Ba2Ga7Zn in P-4m2 by r²SCAN -> shear modulus of elasticity 33.6 GPa, elastic modulus (E) 83.4 GPa, negative ratio of transverse to axial strain 0.24, crystal density 6.21 g/cm3, inverse volume compressibility 54.1 GPa, universal elastic anisotropy (A_U) 0.15
Sr3CaMg2 in P4/mmm by r²SCAN -> electronic density of states at the Fermi level N(E_F) 1.04 per eV per atom
GaIrZr4 in I422 by r²SCAN -> ε″ (interband, 0.5 eV) 133, ε″ (interband, 0.75 eV) 85, ε″ (interband, 1 eV) 57, ε″ (interband, 1.25 eV) 40, ε″ (interband, 1.5 eV) 26, ε″ (interband, 2 eV) 18
ClI2NbO in C2 by r2SCAN+rVV10 -> electron effective mass 5.10 m₀
NbO6PbU in P-31c by r2SCAN+U -> U-site μ_spin magnitude (incl. SOC) 0.83 μ_B, total spin mag. moment incl. SO coupling 0.93 μB per formula unit
AuBaPtZn2 in I4mm by r²SCAN -> absolute value of eQV_zz/h at the zinc nucleus 12.5 MHz, max. NQR freq. (Zn) 3.75 MHz
Ge2NaO6Tm in C2/c by r2SCAN shifted to the HSE06 gap -> static refractive index n(0) 1.72, electronic dielectric constant 2.95, optical constant n at 589 nm 1.74, long-wavelength birefringence 0.024, birefringence Δn at 589 nm 0.025, Abbe value 52
FeGe4Ni3Y2 in P-4m2 by r²SCAN -> maximum ρλ over the transport axes 60.2 ×10⁻¹⁶ Ω m²